Calculated properties

3C-SiC (F-43m), Sn_C, neutral, 1e20 defects/cm³ by PBEsol (partly with r2SCAN force constants) + T-matrix and Boltzmann transport (remark: the same calculation in r2SCAN missed its lab check; may not be converged in the phonon mesh) => phonon thermal conductivity at 300 K with the defect's mass mismatch but unchanged force constants 180 W/(m·K), phonon thermal conductivity at 300 K with defect-induced force-constant changes but no mass difference 271 W/(m·K)